Simulation summary

low-density amorphous InGaZnO4 (5.53 g/cm³), In atom (neighbours O at 2.15, 2.18, 2.20, 2.23 and 2.33 Å; H at 1.84 Å; nearest metal In at 3.15 Å; 1.84 Å from the defect) at interstitial H (charge -1; as H on metal; nearest metals In at 1.8 Å, In at 2.3 Å, Ga at 3.2 Å, Zn at 3.5 Å and Ga at 3.5 Å)
functional: LAK ΔSCF on r2SCAN geometries
remark: not checked against measurements; a learned potential made the glass; usually not the lowest form at this charge; without the cell's charged background, about 0.2 eV higher per unit of positive charge
core-electron binding energy shift ΔCEBE of In 3d from the In mean in the defect-free film: -0.28 eV